| formula | symmetry | system | method | remark | result |
|---|---|---|---|---|---|
| Cs2Ni3Te4 | Fmmm | - | TM | doubtful | direction-averaged hole mass m_h (harmonic mean) 0.796 m₀ |
| Bi4Sb2Se4Te5 | #8 | 2D slab, 2 monolayers | rVV10 | - | direction-averaged hole mass m_h (harmonic mean) 0.298 m₀ |
| BaHfAs2O8 | #12 | - | DFT (PBEsol) | doubtful | direction-averaged hole mass m_h (harmonic mean) 3.399 m₀ |
| Be2In4SiGeN8 | #38 | - | AM05 | - | direction-averaged hole mass m_h (harmonic mean) 0.351 m₀ |
| Ga2Si2O7 | #12 | - | DFT (PBEsol) | - | direction-averaged hole mass m_h (harmonic mean) 1.537 m₀; arithmetic mean of the Voigt and Reuss shear moduli 60.71 GPa; polycrystalline Young's modulus (Hill) 164.2 GPa; highest Γ-point phonon frequency of the simulation cell 1197 cm⁻¹; Poisson's ratio ν_H in the Hill approximation 0.352; longitudinal sound speed in the polycrystalline material 7.726 km s⁻¹ |
| Ca3PBr3 | #221 | - | r2SCAN meta-GGA | - | direction-averaged hole mass m_h (harmonic mean) 0.454 m₀; arithmetic mean of the Voigt and Reuss shear moduli 26.81 GPa; polycrystalline Young's modulus (Hill) 65.75 GPa; elastic constant C11 94.18 GPa; elastic constant C12 12.97 GPa; elastic constant C44 20.18 GPa |
| AsSeCl | P3m1 | sheet, 1 layer | mTASK | - | direction-averaged hole mass m_h (harmonic mean) 0.825 m₀ |
| Au4In4TeSe7 | #6 | - | GAM | - | direction-averaged hole mass m_h (harmonic mean) 0.612 m₀; E_mix (ref. AuInTe2 and AuInSe2, both I-42m) 1.798 meV atom⁻¹ |